Computed values

## NbW3SSe7 (P3m1), at 3 GPa
r2SCAN+D3(BJ) results
N(E) within ~0.4 eV of EF: 0.212 states/eV per atom

## Nb3PtO8 (Cm)
SevenNet-0 (machine-learned potential) results
frequency of the lowest Γ-point optical mode (negative values denote imaginary frequencies): -80.16 1/cm

## Ag6NiO4 (P63mc)
PBE+U results
volume: 14.9 Å³ per atom

## MgHg4Zn2S7 (Imm2)
SevenNet-l3i5+D3(BJ) (machine-learned potential) results
volume: 23.5 Å³ per atom

## RbGeO (I4/mmm), 3 GPa
optB88-vdW results
N(E) within ~0.2 eV of EF: 0.219 states/eV per atom

## Co2Ni9As (P4/mmm), ε_biax = -0.8% in the (001) plane
GGA-PBEsol results
N(E) within ~0.4 eV of EF: 1.274 states/eV per atom
spin polarization around the Fermi energy: -58.17 %
largest on-site spin moment: 1.695 μ_B
strain energy: 1.216 meV atom⁻¹
mean in-plane stress (negative in compression): -2.434 GPa

## CaZrP2O8 (C2/m)
rSCAN results
remark: doubtful
hole conductivity effective mass (directional harmonic mean): 3.692 m₀

## HfNb3Co8Ru4 (Pm-3m)
AM05 results
calculated bandgap: 0.00 eV

## LaRhPdSbAs (P4/nmm), -4.5% biaxial strain in the (001) plane
PET-OMat-S (machine-learned potential) results
strain energy: 37.53 meV atom⁻¹
mean in-plane stress (negative in compression): -6.331 GPa

## AlB2-type tantalum diboride (P6/mmm)
r²SCAN results
formation enthalpy: -0.66 eV atom⁻¹
observed: formation enthalpy -209.3 kJ/mol (298 K)

## BaTaRhO6 (P312)
MACE-MPA-0 (machine-learned potential) results
bulk modulus B: 79 GPa

## Rb3MnO4 (I-42m)
LAK results
largest on-site spin moment: 1.730 μ_B